With DFT (r2SCAN), we obtain for orthorhombic Bi2RuSc8 (#71) an electrons per atom (filled shells, Sc 3d) of 1.9, a band centre from the Fermi level (filled shells, Sc 3d) of -1.49 eV, an electrons per atom (filled shells, Ru 4d) of 7.5, a band centre from the Fermi level (filled shells, Ru 4d) of -2.63 eV, an electrons per atom (filled shells, Bi 6s) of 1.7 and a band centre from the Fermi level (filled shells, Bi 6s) of -11.85 eV.